Simulation summary

Within r2SCAN, Cu₃O₄Ti in P2/m (pressure: 1.5 GPa) is found to have a volume per atom of 11 Å³/atom. Within PBEsol, Al₂GaInN₆Sc₂ in C2 (ordered, space group C2, 57% unlike pairs) is found to have a volume per atom of 10 Å³/atom.